Simulation summary

compound  space group  experiment  theory  result
W4TiSi3  I4/mcm, no. 140  -  r2SCAN  theoretical density 12.53 g/cc; decomposition energy (negative if stable) 106 meV per atom; crystal binding energy relative to isolated atoms 6.55 eV/atom; DOS at EF 0.61 per eV per atom
cobalt monogermanide (CoGe)  P-62m, no. 189  CoGe (Ni3Sn4 type, C2/m): density = 8.24 g/cm³ (pycnometric)  r2SCAN  theoretical density 8.09 g/cc; crystal binding energy relative to isolated atoms 4.38 eV/atom; DOS at EF 0.271 per eV per atom
In4Se5  I4/m  -  r2SCAN  theoretical density 6.20 g/cc; decomposition energy (negative if stable) 78 meV per atom; crystal binding energy relative to isolated atoms 3.08 eV/atom; DOS at EF 0.20 per eV per atom
Sm3LiSiSe4S3  P63, no. 173  -  HSE06  theoretical density 5.53 g/cc; decomposition energy (negative if stable) -24 meV per atom
silver diphosphide (AgP2)  P21/c, no. 14  density = 5.01 g/cm³  r2SCAN+rVV10  theoretical density 5.04 g/cc; decomposition energy (negative if stable) -4 meV per atom; crystal binding energy relative to isolated atoms 3.46 eV/atom
PdCs2Se16  P-4b2, no. 117  -  r2SCAN+rVV10  theoretical density 4.83 g/cc; decomposition energy (negative if stable) -14 meV per atom; crystal binding energy relative to isolated atoms 2.94 eV/atom
Ga2CuNb  P4/mmm, no. 123  -  r2SCAN  theoretical density 8.38 g/cc; decomposition energy (negative if stable) 14 meV per atom; crystal binding energy relative to isolated atoms 4.32 eV/atom; DOS at EF 0.20 per eV per atom
MoVCaSrO6  C2/c, no. 15  -  r2SCAN  theoretical density 5.25 g/cc; decomposition energy (negative if stable) 14 meV per atom; crystal binding energy relative to isolated atoms 5.96 eV/atom
TaAu2CuTe4  P-42m, no. 111  -  r2SCAN+rVV10  theoretical density 8.40 g/cc; decomposition energy (negative if stable) 0 meV per atom; crystal binding energy relative to isolated atoms 4.00 eV/atom
Sr2LiAs  R3m, no. 160  -  r2SCAN+rVV10  theoretical density 3.28 g/cc; decomposition energy (negative if stable) 44 meV per atom; crystal binding energy relative to isolated atoms 3.01 eV/atom; DOS at EF 0.03 per eV per atom
Ti2Nb2W3Si4N13  P3m1  -  PBEsol  theoretical density 7.42 g/cc; decomposition energy (negative if stable) 34 meV per atom; DOS at EF 0.18 per eV per atom
AlZnAsSe  P-3m1, no. 164  -  r2SCAN+rVV10  theoretical density 4.42 g/cc; decomposition energy (negative if stable) 169 meV per atom; crystal binding energy relative to isolated atoms 3.35 eV/atom
molybdenum(IV) oxide (MoO2)  R3m, no. 160  MoO2 (P21/c): density = 6470 kg/m³, or 6.47 g/cm³ (298 K), cohesive energy = 6.03 eV per atom (atomization enthalpy at 298 K, from measured heats, thermochemical cycle)  r2SCAN+rVV10  theoretical density 6.35 g/cc; crystal binding energy relative to isolated atoms 5.97 eV/atom
V2I5Br  Pmmn, no. 59  -  r2SCAN+rVV10  theoretical density 4.97 g/cc; decomposition energy (negative if stable) 21 meV per atom; crystal binding energy relative to isolated atoms 3.08 eV/atom
ReWAgCaO8  P2/c, no. 13  -  r2SCAN  theoretical density 6.68 g/cc; decomposition energy (negative if stable) 8 meV per atom; crystal binding energy relative to isolated atoms 5.74 eV/atom
pilsenite (Bi4Te3)  -  density = 8.45 g/cm³ (pilsenite)  rev-vdW-DF2  theoretical density 8.31 g/cc; decomposition energy (negative if stable) -10 meV per atom; DOS at EF 0.023 per eV per atom